Computed values

- Bi$_6$HfO$_{16}$P$_2$ in C2, Pb at the Bi position, Wyckoff 4c, x = 0.01, y = 0, z = 0.35: HSE06 (remark: further charges may be stable) (-/+) thermodynamic transition level above the valence band edge 0.77 eV, (-/+) thermodynamic transition level below the conduction band edge 3.34 eV
- cubic F$_{10}$KY$_3$, F self-interstitial: r2SCAN with HSE06 band edges number of singly occupied orbitals in the +1 charge state 2, number of singly occupied orbitals in the 0 charge state 1, number of singly occupied orbitals in the -1 charge state 0.00
- BEuN$_2$(11$\bar{2}$0) surface in R$\bar{3}$c, N-terminated, with 2 Eu beneath: r2SCAN workfunction 2.77 eV
- BNaO$_8$S$_2$ in P2/c, Na monovacancy, defect formation energy minimized over growth conditions: r2SCAN with HSE06 band edges (remark: further charges may be stable) defect formation energy at mid-gap -0.85 eV
- NdP$_2$Ru$_2$(001) surface in I4/mmm, P-terminated, with 2 Ru beneath and, on the other side, Nd-terminated, with P beneath: r2SCAN mean specific surface energy 1.11 J/m2, mean surface stress (f$_{xx}$ + f$_{yy}$)/2 (tension positive) -0.1 N/m
- Zn$_x$Mg$_{1-x}$O (x = 0.867) in P6$_3$mc, random solid solution: r2SCAN mean atomic volume 11.8 A^3/atom
- RhSnZr in P$\bar{6}$2c, dilute solid solution of arsenic: r2SCAN (remark: it replaces Sn; with a chemical potential of -0.77 eV for the replaced atom) solution energy E$_{sol}$ (elemental solute reference) -0.97 eV
- Ca$_2$O$_4$Pd in Pbam, Ca on the Pd site: r2SCAN with HSE06 band edges (remark: further charges may be stable) full width at half maximum of the emission band at 300 K for electron capture at charge -1 0.40 eV
- AlCo$_4$Mn$_3$(114) surface in I4/mmm, AlCo4Mn3-terminated, with AlCo4Mn3 beneath: r2SCAN displacement of surface cobalt atoms away from the middle of the slab 0.07 Å, displacement of surface manganese atoms away from the middle of the slab -0.04 Å, displacement of surface aluminum atoms away from the middle of the slab -0.08 Å
- rutile O$_2$Sn, migration of the Li interstitial, singly positive: RPA+ on r2SCAN's orbitals (remark: this method missed its lab check) migration energy E$_m$ parallel to [0 0 1] 0.13 eV
- Ba$_2$MgO$_6$Se(111) surface in Fm$\bar{3}$m, terminated by half a plane of Mg, with Ba beneath: r2SCAN displacement of surface magnesium atoms away from the middle of the slab -0.61 Å
- zinc blende Ge$_{0.5}$Si$_{0.5}$, Zn at the Si position: r2SCAN with HSE06 band edges (remark: further charges may be stable) (-/0) thermodynamic transition level above the valence band edge 0.23 eV, (-/0) thermodynamic transition level below the conduction band edge 0.87 eV, (2-/-) thermodynamic transition level above the valence band edge 0.48 eV, (2-/-) thermodynamic transition level below the conduction band edge 0.62 eV
- orthorhombic LaO$_4$Ta, O self-interstitial, defect formation energy minimized over growth conditions: r2SCAN with HSE06 band edges (remark: further charges may be stable; The perfect crystal gains by a distortion that a defect or a carrier set off in the larger supercell, so it is probably unstable at 0 K, and these numbers are for the undistorted form) charge-state 0 formation energy (E$_F$ at the VB maximum) 2.06 eV, charge-state -1 formation energy (E$_F$ at the VB maximum) 4.44 eV, charge-state -2 formation energy (E$_F$ at the VB maximum) 6.42 eV
- monoclinic O$_2$Zr in P2$_1$/c, Ti in an interstitial position: HSE06 (0/+) thermodynamic transition level above the valence band edge 4.65 eV, (0/+) thermodynamic transition level below the conduction band edge 0.61 eV, (-/0) thermodynamic transition level above the valence band edge 4.74 eV, (-/0) thermodynamic transition level below the conduction band edge 0.52 eV, (2-/-) thermodynamic transition level above the valence band edge 5.14 eV, (2-/-) thermodynamic transition level below the conduction band edge 0.12 eV
- AgCdCuS$_4$Si in I$\bar{4}$, Ho at the Cd position: DD-RSH-CAM (remark: 4f levels left out) (0/+) thermodynamic transition level above the valence band edge 2.64 eV, (0/+) thermodynamic transition level below the conduction band edge 0.07 eV
- Au$_3$Ba$_8$Rh$_2$ in C2/m, neutral Ba monovacancy, Ba-rich chemical potentials, position 4i, (x, y, z) = (0.37, 0, 0.28): r2SCAN ΔE$_f$ 1.75 eV